We ran r²SCAN+rVV10 on a loss peak (mostly the Si-H stretch of SiH bonded to three Si; the higher in wavenumber of 2 such) in the infrared difference spectrum (after less before, reacting groups only, field normal to the surface, 20 cm-1 line width) of the step SiH2CH3* → SiH* + CH4(g) (at two bonded surface atoms (Si-SiH2CH3 and Si-H)) on otherwise hydrogen-covered silicon (110) face (in-plane cell area of 1.3 nm²) (remark: not checked against measurements; this method's intensities are noisy on Si and Ge, and weak ones by twofold or more; the product may have lower forms) and found that its per-cell reduction in infrared intensity IIR, from peak height as a single-line equivalent is 2.5 km/mol.

When a loss peak (mostly the bend of OH bonded to Si) in the infrared difference spectrum (after less before, reacting groups only, field normal to the surface, 20 cm-1 line width) of the step O-H* + SiH3(NiPr2) → O-SiH3* + HNiPr2 on amorphous SiO2 with 4.1 OH per nm² (1.5 nm² cell) is calculated with r²SCAN+rVV10 (remark: not checked against measurements; one small patch, and a learned potential made the glass; the product may have lower forms), the per-cell reduction in infrared intensity IIR, from peak height as a single-line equivalent is 27 km/mol.